Calculated properties

Formula & System & Functional & Remark & Result \\
\hline
Ru(acac)3* -> Ru(CH₃C(O)CHC(CH₂)O)(acac)2* + H* on Ru(0001), Si precoverage 15.7 per nm² & 1.59 nm² cell, acac: acetylacetonate & optB88-vdW//rev-vdW-DF2 & the same calculation in rev-vdW-DF2 missed its lab check on clean surfaces' barriers; the search may have missed a lower arrangement of the layer & activation energy (Ea) relative to the adsorbed reactant state 0.77 eV; transition-state energy relative to the separately adsorbed products 2.93 eV; transition-state energy relative to the gas-phase reactant -0.63 eV \\
elementary step Mo(C₆H₆)(CO)₃(ads) → Mo(cyclo[CCHCHCHCHCH])(CO)₃(ads) + H(ads) on Mo(110) precovered with 1.7 C₆H₆ nm⁻² & slab area 1.75 × 10⁻¹⁴ cm² per cell & optB88-vdW//rev-vdW-DF2 & the same calculation in rev-vdW-DF2 missed its lab check on clean surfaces' barriers; the barrier may be too high, as the path starts above the reactants' lowest state & activation energy (Ea) relative to the adsorbed reactant state 2.19 eV; transition-state energy relative to the gas-phase reactant -2.99 eV \\
reaction Rh(C2H4)2(acac)* → Rh(C2H4)2* + acac* on Rh(111) precovered with 11.4 Al per nm² & 1.57 nm² cell, acac: acetylacetonate & rev-vdW-DF2 & this method missed its lab check on clean surfaces' barriers; the surface itself rearranges; it may split as it lands; the layer has a lower arrangement that the search missed; the search may have missed a lower arrangement of the layer & activation energy (Ea) relative to the adsorbed reactant state 0.53 eV \\
the reaction Ir(C2H4)2(acac)* → Ir(C2H4)(acac)* + C2H4* on Ir(211) precovered with 4.4 Al per nm² & 1.82 nm² cell, acac: acetylacetonate & optB88-vdW//rev-vdW-DF2 & the same calculation in rev-vdW-DF2 missed its lab check on clean surfaces' barriers; an adsorbed state may be short-lived; DFT didn't follow the whole path & activation energy (Ea) relative to the adsorbed reactant state 0.62 eV \\